Simulation summary

When the SrMg2Bi2(0001) [P-3m1]/LaCuOS(101) [P4/nmm] heterojunction is calculated with r2SCAN+rVV10 with HSE06 band edges, the valence band discontinuity ΔE_v (positive if higher in SrMg2Bi2) is 2.08 eV and the conduction band discontinuity ΔE_c (positive if higher in SrMg2Bi2) is -0.21 eV. We ran r2SCAN+rVV10 with HSE06 band edges on the BaB2O4(11-20) [R3c]/SrZn2As2(0001) [P-3m1] heterojunction and found that its valence band discontinuity ΔE_v (positive if higher in BaB2O4) is -3.53 eV and its conduction band discontinuity ΔE_c (positive if higher in BaB2O4) is 2.11 eV. We ran r2SCAN+rVV10 with HSE06 band edges on a TiC(100) [Fm-3m] contact to ZrS2(0001) [P-3m1] (remark: this method failed a lab check: a barrier's change between two metals on one substrate) and found that its n-type Schottky barrier is 0.23 eV and its p-type Schottky barrier is 1.44 eV. We ran r2SCAN+rVV10 with HSE06 band edges on F-43m AlSb(111)B on R-3c Ga2O3(0001) and found that its valence band discontinuity ΔE_v (positive if higher in AlSb) is 3.84 eV and its conduction band discontinuity ΔE_c (positive if higher in AlSb) is 0.76 eV. We ran r2SCAN+rVV10 with HSE06 band edges on the Ag4SiO4(110) [P4_2/n]/InGaZnO4(11-20) [R3m] heterojunction and found that its valence band discontinuity ΔE_v (positive if higher in Ag4SiO4) is 0.90 eV and its conduction band discontinuity ΔE_c (positive if higher in Ag4SiO4) is -0.29 eV. We ran r²SCAN on the TiIr3/ZnS(110) contact and found that its specific interfacial energy is 1.12 J m⁻². When CuAu(101) deposited on tugarinovite-structured MoO2(100) is calculated with r2SCAN+rVV10, the reversible work per unit area to separate the interface into two free surfaces is 1.22 J m⁻², the work of adhesion (limited to the metal's work of cohesion) is 1.22 J m⁻², the wetting angle is 98 deg and the equilibrium interfacial distance d_0 is 1.79 Å. We ran r2SCAN+rVV10 on the PtCoO2(01-12) [R-3m]/FeCo(110) [Pm-3m] interface and found that its work per unit area to separate the interface into two free surfaces is 3.10 J m⁻², its minimum atom–atom distance between film and substrate is 1.94 Å and its work function of PtCoO2 minus that of FeCo is 0.15 eV. We ran dielectric-dependent PBE0 on the a-Y0.7Hf0.3ON0.43/4H-SiC interface (remark: a learned potential made the glass) and found that its theoretical band gap of the dielectric is 3.940 eV. When Au(111) deposited on calcium hexaboride-structured LaB6(111) is calculated with r2SCAN+rVV10, the reversible work per unit area to separate the interface into two free surfaces is 1.55 J m⁻², the work of adhesion (limited to the metal's work of cohesion) is 1.55 J m⁻² and the equilibrium interfacial distance d_0 is 2.15 Å. When I41/a SrMoO4(001) on Fm-3m LaN(100) is calculated with r2SCAN+rVV10 with HSE06 band edges, the valence band discontinuity ΔE_v (positive if higher in SrMoO4) is -4.27 eV and the conduction band discontinuity ΔE_c (positive if higher in SrMoO4) is 0.27 eV. When Tl(0001) on Ti-ended PbTiO3(100) (tetragonal perovskite structure) is calculated with r2SCAN+rVV10 (remark: this method failed a lab check: a work of adhesion's change between two substrates), the reversible work per unit area to separate the interface into two free surfaces is 0.63 J m⁻², the work of adhesion (limited to the metal's work of cohesion) is 0.63 J m⁻² and the wetting angle is 70 deg.